First-principles data

an SnS-type monolayer of SnSe (at +4% biaxial strain, in a form with the cell's two metals shifted opposite ways, on the polar form's lattice) was studied in GGA-PBEsol (remark: not checked against measurements), where its ΔE vs. the polar structure equals 29.32 meV per 4-atom cell.
monolayer SnTe in the SnS structure (at -2% strain along the zigzag axis with the other axis held, in a form with the polar displacement turned along the zigzag axis, on the polar form's lattice) was studied in r²SCAN (remark: not checked against measurements), where its ΔE vs. the polar structure equals 31.10 meV per 4-atom cell.
monolayer GeSe in the SnS structure (in a form with the polar displacement turned along the zigzag axis, on the polar form's lattice) was studied in LDA (remark: not checked against measurements), where its ΔE vs. the polar structure equals 19.87 meV per 4-atom cell.
Within GGA-PBEsol, monolayer SnS in the SnS-type structure (at +4% strain along the armchair axis with the other axis held, in a form with the polar displacement turned along the zigzag axis, on the polar form's lattice) (remark: not checked against measurements) is found to have a ΔE vs. the polar structure of 29.89 meV per 4-atom cell.
monolayer GeS in the SnS structure (at +1% biaxial strain, in a form with the polar displacement turned along the zigzag axis, on the polar form's lattice) was studied in r2SCAN+rVV10 (remark: not checked against measurements), where its ΔE vs. the polar structure equals 879.80 meV per 4-atom cell.